DFT results

| compound | case | functional | remark | mass-weighted displacement ΔQ between the charge states (0/-1) [amu^½ Å] | largest displacement of an atom between the charge states (0/-1) [Å] |
|---|---|---|---|---|---|
| elemental silicon | Pt-Bi pair (PtSi–BiSi), total magnetic moment 1 μB for q = 0 and 0 μB for q = -1, metastable configuration at q = -1 | DD-r²SCAN | the spin is unsure | 1.38 | 0.07 |